According to r2SCAN+rVV10//rev-vdW-DF2, the reaction of adsorbed CH3CH2OH with adsorbed F to give adsorbed CH3CH2O and adsorbed HF on Mo(110) pre-covered with 10.7 F atoms per nm² (in-plane cell area 1.12 nm²) (remark: the same calculation in rev-vdW-DF2 missed its lab check on clean surfaces' barriers; an adsorbed state may be short-lived; the layer has a lower arrangement that the search missed) has an activation energy of the reverse reaction from the separately adsorbed products of 0.84 eV.